IrO3 (space group Pnma, No. 62) was studied in r2SCAN+rVV10, where its theoretical density equals 9.39 g/cm^3, its formation energy with respect to competing phases equals 136 meV per atom, its cohesive energy Ec equals 4.66 eV/atom and its density of states at the Fermi energy equals 0.52 per eV per atom.

YCo2B5C (space group Imm2) was studied in PBE, where its theoretical density equals 5.74 g/cm^3, its cohesive energy Ec equals 6.26 eV/atom and its density of states at the Fermi energy equals 0.40 per eV per atom.

Within r2SCAN+rVV10, Cl3CsSc (space group P6_3/mmc, No. 194) is found to have a theoretical density of 3.42 g/cm^3, a formation energy with respect to competing phases of 22 meV per atom and a cohesive energy Ec of 4.14 eV/atom.

Within r2SCAN+U, Mn2Na3O12Sb3 (space group R3, No. 146) is found to have a theoretical density of 4.98 g/cm^3 and a formation energy with respect to competing phases of 49 meV per atom.

Nb2Rh4ZnGa (space group P4/mmm) was studied in r²SCAN, where its theoretical density equals 10.29 g/cm^3, its formation energy with respect to competing phases equals 82 meV per atom, its cohesive energy Ec equals 5.43 eV/atom and its density of states at the Fermi energy equals 0.80 per eV per atom.

Br6PdTl2 (space group Fm-3m, No. 225) was studied in r2SCAN+rVV10, where its theoretical density equals 6.31 g/cm^3, its formation energy with respect to competing phases equals -41 meV per atom and its cohesive energy Ec equals 2.66 eV/atom.

Within r²SCAN, CuMnO6Sr2 (space group Fm-3m, No. 225) is found to have a theoretical density of 5.69 g/cm^3, a formation energy with respect to competing phases of 144 meV per atom, a cohesive energy Ec of 4.80 eV/atom and a density of states at the Fermi energy of 0.35 per eV per atom.

Al2CoLa2O7 (space group P-42_1m, No. 113) was studied in r2SCAN+U, where its theoretical density equals 5.00 g/cm^3 and its formation energy with respect to competing phases equals 87 meV per atom.

TlCrCl3 (space group Imma) was studied in r2SCAN+rVV10, where its theoretical density equals 5.09 g/cm^3, its formation energy with respect to competing phases equals -14 meV per atom, its cohesive energy Ec equals 3.40 eV/atom and its density of states at the Fermi energy equals 0.16 per eV per atom.

CuMo2Cl7 (space group P-1) was studied in r2SCAN+rVV10, where its theoretical density equals 3.87 g/cm^3, its formation energy with respect to competing phases equals 22 meV per atom and its cohesive energy Ec equals 3.65 eV/atom.

KNbF6 (space group Fm-3m) was studied in r²SCAN, where its theoretical density equals 2.17 g/cm^3, its formation energy with respect to competing phases equals 13 meV per atom and its cohesive energy Ec equals 4.96 eV/atom.

Within r²SCAN, BiPmPt6 (space group Fm-3m, No. 225) is found to have a theoretical density of 17.77 g/cm^3, a formation energy with respect to competing phases of 211 meV per atom and a density of states at the Fermi energy of 0.41 per eV per atom.

Within r²SCAN, CrCsI3 (space group C2/c, No. 15) is found to have a theoretical density of 4.57 g/cm^3, a formation energy with respect to competing phases of -11 meV per atom and a cohesive energy Ec of 2.69 eV/atom.

Within r²SCAN, AlGe2NaO6 clinopyroxene is found to have a theoretical density of 4.38 g/cm^3, a formation energy with respect to competing phases of -5 meV per atom and a cohesive energy Ec of 5.20 eV/atom.

Fe3Si (space group Fm-3m) was studied in r²SCAN, where its theoretical density equals 7.31 g/cm^3, its formation energy with respect to competing phases equals -13 meV per atom, its cohesive energy Ec equals 4.87 eV/atom and its density of states at the Fermi energy equals 0.69 per eV per atom. As measured, it has a density of 7.191 g/cm³ (single crystal, 293 K).

F6MnPdTl2 (space group P4/mmm, No. 123) was studied in r2SCAN+U, where its theoretical density equals 7.29 g/cm^3 and its formation energy with respect to competing phases equals 22 meV per atom.